First-principles data

r²SCAN+rVV10 predicts that Ta0.74Ge0.17Ti0.09O2.37 glass (remark: a learned potential made the glass) has a density of 6.669 g/cm³, a Young's modulus of 87.9 GPa, a mean coordination of the cations of 5.28, a mean bond length of 1.916 Å and a formation energy of -2.85 eV/atom.

r2SCAN gives HfYOxNy glass (Hf:Y = 65:35, O:N = 58:42) (remark: a learned potential made the glass) a static dielectric constant of 24.0.

r²SCAN with HSE06's shift gives Ge0.11Si0.05Sb0.09Se0.75 glass (remark: a learned potential made the glass; this method failed a lab check: Tauc gap, between like materials) a calculated Tauc gap of 1.62 eV.

r2SCAN predicts that amorphous Si36S43Se21 (remark: a learned potential made the glass) has a static dielectric constant of 5.64.

r2SCAN gives amorphous Ge23S39Se38 (remark: a learned potential made the glass) a static dielectric constant of 6.16.

r²SCAN with HSE06's shift predicts that In0.69Sn0.21Ge0.1O1.655 glass (remark: a learned potential made the glass) has a refractive index at 633 nm of 2.074.

r²SCAN+rVV10 gives amorphous Si12Te88 (remark: a learned potential made the glass) a density of 5.255 g/cm³, a Young's modulus of 17.9 GPa, a mean coordination of 2.42, a mean bond length of 2.719 Å and a formation energy of 0.0870 eV/atom.

r2SCAN gives amorphous Co65P24Y11 (remark: a learned potential made the glass) a density of 7.164 g/cm³, a mean coordination of 11.5, a mean bond length of 2.602 Å and a formation energy of -0.361 eV/atom.

HSE06 predicts that Ga0.09Ge0.37Se0.54 glass (remark: a learned potential made the glass) has a calculated gap without tail states of 2.05 eV.

r²SCAN+rVV10 predicts that Nb0.57Hf0.31Ta0.12O2.345 glass (remark: a learned potential made the glass) has a density of 5.840 g/cm³, a Young's modulus of 73.7 GPa, a mean coordination of the cations of 5.88, a mean bond length of 2.019 Å and a formation energy of -3.10 eV/atom.

r²SCAN+rVV10 predicts that Ge0.09Sb0.17Te0.1Se0.64 glass (remark: a learned potential made the glass) has a density of 4.863 g/cm³, a Young's modulus of 18.6 GPa, a mean coordination of 2.44, a mean bond length of 2.538 Å and a formation energy of -0.106 eV/atom.

r²SCAN with HSE06's shift gives Ag0.22Ga0.2Se0.58 glass (remark: a learned potential made the glass) a refractive index at 1550 nm of 3.003.

HSE06 predicts that amorphous Ge14As11Si10Se65 (remark: a learned potential made the glass) has a calculated gap without tail states of 2.49 eV.

r2SCAN predicts that Hf0.32La0.3Si0.22Al0.16O1.77 glass (remark: a learned potential made the glass) has a static dielectric constant of 14.7.

r²SCAN+rVV10 predicts that Sn0.67In0.25Si0.08O1.875 glass (remark: a learned potential made the glass) has a density of 6.283 g/cm³, a Young's modulus of 120 GPa, a mean coordination of the cations of 5.66, a mean bond length of 2.063 Å and a formation energy of -1.84 eV/atom.

r²SCAN+rVV10 predicts that Ge0.06Te0.44S0.5 glass (remark: a learned potential made the glass) has a density of 4.156 g/cm³, a Young's modulus of 15.9 GPa, a mean coordination of 2.23, a mean bond length of 2.449 Å and a formation energy of 0.0596 eV/atom.

r²SCAN+rVV10 predicts that Hf0.57Al0.27Ti0.16O1.865 glass (remark: a learned potential made the glass) has a density of 7.295 g/cm³, a Young's modulus of 149 GPa, a mean coordination of the cations of 5.82, a mean bond length of 2.021 Å and a formation energy of -3.53 eV/atom.

r²SCAN with HSE06's shift predicts that Si0.42N0.31C0.27 glass (2.677 g/cm3) (remark: a learned potential made the glass; this method failed a lab check: refractive index) has a refractive index at 633 nm of 2.470.

r²SCAN with HSE06's shift gives amorphous Al38Hf32Sc16Ta14 oxide (remark: a learned potential made the glass) a calculated Tauc gap of 5.02 eV and a refractive index at 633 nm of 1.968.

r2SCAN gives amorphous Ta50Zr37W13 oxide (remark: a learned potential made the glass) a static dielectric constant of 19.7.

r2SCAN predicts that Al0.57Si0.36P0.07O1.75 glass (remark: a learned potential made the glass) has a static dielectric constant of 5.43.

r2SCAN gives HfAlOxNy glass (Hf:Al = 78:22, O:N = 83:17) (remark: a learned potential made the glass) a static dielectric constant of 18.9.

r²SCAN with HSE06's shift gives amorphous Sb57Ga5Se38 (remark: a learned potential made the glass) a refractive index at 1550 nm of 4.499.

r²SCAN+rVV10 gives As0.36Se0.57S0.07 glass (remark: a learned potential made the glass) a density of 4.230 g/cm³, a Young's modulus of 14.9 GPa, a mean coordination of 2.36, a mean bond length of 2.404 Å and a formation energy of -0.0263 eV/atom.

r²SCAN+rVV10 predicts that Ge0.37Sb0.05Te0.28Se0.3 glass (remark: a learned potential made the glass) has a density of 5.078 g/cm³, a Young's modulus of 23.5 GPa, a mean coordination of 2.79, a mean bond length of 2.568 Å and a formation energy of -0.0663 eV/atom.

r²SCAN with HSE06's shift gives HfSiLaOxNy glass (Hf:Si:La = 44:31:25, O:N = 77:23) (remark: a learned potential made the glass) a calculated Tauc gap of 4.22 eV and a refractive index at 633 nm of 2.062.

r2SCAN gives SiBOxNy glass (Si:B = 79:21, O:N = 36:64) (remark: a learned potential made the glass) a static dielectric constant of 6.66.

r2SCAN predicts that SiAlOxNy glass (Si:Al = 73:27, O:N = 35:65) (remark: a learned potential made the glass) has a static dielectric constant of 7.64.

r²SCAN+rVV10 predicts that AlMgBaOxNy glass (Al:Mg:Ba = 74:18:8, O:N = 87:13) (remark: a learned potential made the glass) has a density of 3.337 g/cm³, a Young's modulus of 130 GPa, a mean coordination of the cations of 4.54, a mean bond length of 1.982 Å and a formation energy of -2.91 eV/atom.

r²SCAN with HSE06's shift predicts that In0.64Zn0.24Ga0.12O1.38 glass (remark: a learned potential made the glass) has a refractive index at 633 nm of 2.131.

r²SCAN with HSE06's shift gives S0.6As0.4 glass (remark: a learned potential made the glass) a refractive index at 1550 nm of 2.480.

r²SCAN+rVV10 predicts that SiYOxNy glass (Si:Y = 91:9, O:N = 83:17) (remark: a learned potential made the glass) has a density of 2.644 g/cm³, a Young's modulus of 95.2 GPa, a mean coordination of the cations of 4.15, a mean bond length of 1.729 Å and a formation energy of -2.66 eV/atom.